Simulation summary

According to r2SCAN, an O atom (bonded to 3 In and 1 Zn; 2.63 Å from the defect) at an O vacancy holding one H (charge +1; as H on metal; the missing O was bonded to 3 In and 1 Zn; nearest metals Zn at 1.8 Å, In at 2.2 Å, In at 2.3 Å, In at 2.5 Å and Zn at 3.0 Å) in glassy InGaZnO4 (remark: such values missed their lab check; a learned potential made the glass) has a C_Q (e²qQ/h) of ¹⁷O of 1.74 MHz and a quadrupolar asymmetry of 0.05.